First-principles data

r2SCANh run on AsNbO5 (P4/n) finished: theoretical min. direct gap = 4.91 eV, theoretical density = 4.69 g/cm^3, energy relative to competing phases = -52 meV per atom